DFT results

Within r2SCAN, Ni3RhSi4 [P2_1/m] is found to have an elastic shear modulus of 87 GPa and an E of 226 GPa.
Within r2SCAN, Ti2Ni3Rh3 [Pmmm] is found to have an elastic shear modulus of 114 GPa and an E of 293 GPa.
CaEu2Ga [P4/mmm] was studied in r²SCAN+rVV10, where its elastic shear modulus equals 18 GPa and its E equals 44 GPa.
Within r2SCAN, ScSi2 [I41/amd] is found to have an elastic shear modulus of 73 GPa and an E of 173 GPa.
ThNCl [P4/nmm] was studied in r²SCAN+rVV10, where its elastic shear modulus equals 48 GPa and its E equals 124 GPa.
Within r2SCAN, Zr2CS MAX phase [P6_3/mmc] is found to have an elastic shear modulus of 120 GPa and an E of 293 GPa.
Within PBEsol, Zr3C [R-3m] is found to have an elastic shear modulus of 38 GPa and an E of 103 GPa.
Th2HgPb5 [Pbam] was studied in r2SCAN, where its elastic shear modulus equals 23 GPa and its E equals 62 GPa.
Within r²SCAN+rVV10, NaSn4Se5 [I4/m] is found to have an elastic shear modulus of 24 GPa and an E of 62 GPa.
Within r2SCAN, WSn [P2_13] is found to have an elastic shear modulus of 54 GPa and an E of 146 GPa.
Within r2SCAN, PaSc2 [R-3m] is found to have an elastic shear modulus of 35 GPa and an E of 89 GPa.
Within r²SCAN+rVV10, LiAc2Ge3 [Fmmm] is found to have an elastic shear modulus of 46 GPa and an E of 111 GPa.